1. the gas-phase reaction Pd(PF3)3 → Pd(PF3)2 + PF3: PBE0-D3(BJ) (remark: not checked against measurements) bond strength as the dissociation enthalpy at T = 298 K 101.3 kJ mol⁻¹, entropy change of the reaction at 298 K and 1 bar 148 J/(mol K)
2. Σ3 (110) twist grain boundary in fcc Cu: r2SCAN (remark: a lower structure may exist) radius of the largest sphere that contains no nucleus 1.78 angstrom
3. bare wurtzite ZnO(10-10), ligand transfer O* + CF4 → O-CF3* + F*, which hands F to a top Zn atom (originally bonded to 3 O), 1.34 nm² cell: transition-state theory on ωB97M-V//r2SCAN+rVV10 (remark: not checked against measurements) log10 of the reaction rate per free site (s⁻¹) from the gas at 1 Torr and 150 °C -23.7, log10 of the reaction rate per free site (s⁻¹) from the gas at 1 Torr and 250 °C -18.7, log10 of the reaction rate per free site (s⁻¹) from the gas at 1 Torr and 350 °C -15.3, log10(k/s⁻¹) from the adsorbed state at 150 °C -17.0, log10(k/s⁻¹) from the adsorbed state at 250 °C -11.4, log10(k/s⁻¹) from the adsorbed state at 350 °C -7.7
4. the aqueous cleavage of the Si-Si bond of SiH2(SiH3)-SiH3 (a cluster model of silicon) by HO2⁻ (keeping its O-O bond), 3 further explicit waters, etchant at 1 mol/L, associative path: PBE0-D3(BJ)/SMD//B3LYP-D4 (remark: this method missed its lab check; the change with temperature is unreliable; rough, as its top isn't a saddle) log10 of the Eyring rate constant per bond (s⁻¹) at 80 °C and 1 M etchant 0.6
5. aqueous oxidation of the Ge-Si bond of GeH-Si at a corner of a ten-atom cage cut from silicon and capped with H, as on a (111) face, with Si elsewhere (a cluster model of SiGe) by H2O2, 3 further explicit waters, etchant at 1 mol/L, multistep oxidation: ωB97M-V/SMD//B3LYP-D4 (remark: this method missed its lab check) relative Gibbs energy of the pre-reactive complex (25 °C, separated reactants as zero) 26.3 kJ mol⁻¹, intermediate Gibbs free energy w.r.t. reactants at infinite separation (unbroken bond, 25 °C) 97.8 kJ mol⁻¹, Gibbs energy of the second transition state relative to the separated reactants (Ge-O forms, Ge-Si breaks, O-O breaks and 2 H transfers, 25 °C) 125.5 kJ/mol, Gibbs free energy of the product complex relative to the separated reactants at 25 °C -374.9 kJ mol⁻¹
6. pair of neutral Ni and Hf atoms in vacuum, lowest electronic state found, spin-unrestricted: scalar-relativistic r2SCAN (remark: spin-contaminated, so the true ground state's may differ) number of spin-up minus spin-down electrons with the atoms 1.1 Å apart 2, number of spin-up minus spin-down electrons with the atoms 1.2 Å apart 2, number of spin-up minus spin-down electrons with the atoms 1.3 Å apart 2, number of spin-up minus spin-down electrons with the atoms 2 Å apart 0.00
7. InGaZnO4 (P2/m), Sn–Zn defect pair (Sn_In–Zn_Ga), Ga and Zn ordered in rows, charge +1, spin 1/2, on the In site with 6 O at a mean 2.19 Å, about Cs symmetry, nucleus: Zn with 4 O at 1.97 Å, part of the defect, 2.52 Å from the atom with the most spin: HSE06 (remark: the isotropic part lacks core polarization) ⁶⁷Zn A-tensor principal value closest to zero -15.0 MHz, ⁶⁷Zn HFC tensor eigenvalue of intermediate magnitude -20.8 MHz, zinc-67 hyperfine interaction along the principal axis of strongest coupling -21.4 MHz
8. Si(100)-(2×1) with the dangling bond of each dimer atom saturated by H, band of the bend of CH bonded to two C and Hf (mixed with the C-C stretch of CH bonded to two C and Hf; the 4th highest in wavenumber of 6 such; 2 modes per cell) at the reacting site after the step Si-H* + HfCp(NMe2)3 → Si-Hf(C5H5)(NMe2)2* + HNMe2, 1.2 nm² cell: rev-vdW-DF2 (remark: the product may have lower forms) intensity-weighted mean harmonic frequency 1006 cm⁻¹
9. one extra H2O molecule (intact or dissociated into two OH groups) in amorphous In-Ga-Zn-O (In:Ga:Zn = 1:3:2), at a site beside a void where it rests at charge 0 as two hydroxyls, with O bonded to Ga at 1.89 Å, Zn at 2.00 Å, Zn at 2.28 Å, and O bonded to Ga at 1.94 Å, Zn at 1.99 Å, Fermi level at the conduction band minimum, against water vapour: HSE06 (remark: a learned potential made the glass; not checked against measurements, and a related check on crystals missed; without dispersion; one site in one model) formation energy in charge state 0 -1.08 eV
10. SiHF* → SiF* + H* on Mo(111): harmonic transition-state theory on RPBE//rev-vdW-DF2 log10 k_fwd (s⁻¹) at 200 °C 11.8, log10 k_fwd (s⁻¹) at 300 °C 12.1, log10 k_fwd (s⁻¹) at 400 °C 12.2, log10 of the site-normalized backward rate constant in s⁻¹ at unit coverages, 300 °C 7.3
11. amorphous mixed oxide of indium, gallium and zinc in the atomic proportions 3:1:2, O atom (bonded to 2 In and 2 Zn at 1.94 to 2.42 Å), defect-free, quenched sample 2: LAK on r2SCAN geometries (remark: such values missed their lab check; a learned potential made the glass) ¹⁷O quadrupolar coupling constant C_Q -2.56 MHz
12. H/Si0.5Ge0.5(100)-(2×1) with two H per dimer (one on each atom), band of the antisymmetric C-H stretch of CH3 bonded to Si (6 modes per cell) at the reacting site after the step Si-H* + SiMe3(NMe2) → Si-SiMe3* + HNMe2, 1.2 nm² cell: r2SCAN+rVV10 (remark: one random arrangement of the alloy; the product may have lower forms) ⟨d⟩ of the stretching bonds 1.094 angstrom, longitudinal interatomic force constant (Cartesian IFC) of the bond 30.1 eV/Å²
13. baddeleyite (ZrO2), Zr-site Cu (Cu_Zr), charge +2, spin 3/2, about C1 symmetry: r2SCAN on HSE06 geometries (remark: a lower, rearranged state exists; the ground state is unsure) combined contribution of all copper atoms to the net spin magnetisation 0.04 electrons, combined contribution of all oxygen atoms to the net spin magnetisation 3.08 electrons, combined contribution of all zirconium atoms to the net spin magnetisation -0.12 electrons
14. WF6 adsorbed on single-layer MoS2 without a substrate, coverage 0.72 per nm², intact: RPA+rSE@PBEsol//r2SCAN+rVV10 (remark: not checked against measurements) electronic adsorption energy ΔE_ads, exothermic negative -0.28 eV
15. (Al, Nb) co-doped SrTiO3 perovskite (1 Al and 1 Nb on Ti sites per 8 f.u.), lowest arrangement found, stress-free, space group Pm, pseudocubic axes a ≤ b ≤ c: PBEsol (remark: not checked against measurements; omits the quantum motion that keeps real SrTiO3 non-polar; includes local shifts around the defects) mean Ti polar displacement along the a axis 0.035 angstrom, site-averaged Ti polar displacement δb 0.032 angstrom, average polar shift of Ti in the c direction 0.000 angstrom
16. SrNi2P4 (Fddd), r2SCAN structure, axes a < b < c: r2SCAN + spin-orbit coupling + Boltzmann transport with a constant relaxation time (remark: the same calculation in r2SCAN missed its lab check on Hall coefficients for a constant mean free path) ordinary Hall coefficient R0 at 295 K in a weak field parallel to a (negative for electron-like carriers) 1.12 ×10⁻¹⁰ m³/C, 295 K ordinary Hall coeff. (low field, B along b, − for electrons, + for holes) -5.30 ×10⁻¹⁰ m³/C, ordinary weak-field Hall coefficient at 295 K with the field along the c axis (negative for electron-like carriers) 4.55 ×10⁻¹⁰ m³/C, orientationally averaged weak-field ordinary Hall coefficient at 295 K 0.121 ×10⁻¹⁰ m³/C